DFT results

near-interfacial O_i defect in an a-Al2O3/a-InGa3Zn2O8 stack, 2.9 Å from interface 2 in a-Al2O3, bonded to 4 Al for q = +2 and to 3 Al for q = -2 | DFT-r2SCAN (remark: one site in one model; the glass itself may hold the carrier; the same calculation in HSE06 missed its lab check) | defect level (0/-2) above EV of a-InGa3Zn2O8: 1.04 eV
vacant O site near the boundary between non-crystalline HfO2 and non-crystalline InGa3Zn2O8, depth in a-HfO2 = 0.2 Å, relative to interface 1 | DFT-r2SCAN (remark: one site in one model; one charge is only metastable; includes a wider rearrangement of the stack; a lower structure may be missing; the same calculation in HSE06 missed its lab check) | defect level (+2/0) above EV of a-InGa3Zn2O8: 2.97 eV